DFT results

[SevenNet-l3i5 (machine-learned potential)] Ba4SrTa4O15 (P-3m1, no. 164): C44 = 44.71 GPa, Γ-point frequency of the computational cell's topmost phonon branch = 830.3 cm⁻¹, polycrystalline Poisson's ratio ν (Hill average) = 0.292, polycrystalline longitudinal elastic wave velocity vl = 5.024 km s⁻¹, transverse acoustic velocity vT in polycrystalline form = 2.721 km s⁻¹, Debye temperature derived from elastic moduli = 369.2 K
[EAM (force field)] CoPd8 (I4/mmm, no. 139): C44 = 80.30 GPa, Γ-point frequency of the computational cell's topmost phonon branch = 202.2 cm⁻¹, polycrystalline Poisson's ratio ν (Hill average) = 0.373, polycrystalline longitudinal elastic wave velocity vl = 4.856 km s⁻¹, transverse acoustic velocity vT in polycrystalline form = 2.186 km s⁻¹, Debye temperature derived from elastic moduli = 301.9 K
[PET-MAD-S 1.6 (machine-learned potential)] Ag2GaBS4 (I-4, no. 82): C44 = 14.38 GPa, polycrystalline Poisson's ratio ν (Hill average) = 0.385, polycrystalline longitudinal elastic wave velocity vl = 4.574 km s⁻¹, transverse acoustic velocity vT in polycrystalline form = 1.981 km s⁻¹, Debye temperature derived from elastic moduli = 250.5 K
[DFT (PBEsol)] ZrRhCuIn (F-43m, no. 216): C44 = 65.26 GPa, polycrystalline Poisson's ratio ν (Hill average) = 0.376, polycrystalline longitudinal elastic wave velocity vl = 4.771 km s⁻¹, transverse acoustic velocity vT in polycrystalline form = 2.129 km s⁻¹, Debye temperature derived from elastic moduli = 281.3 K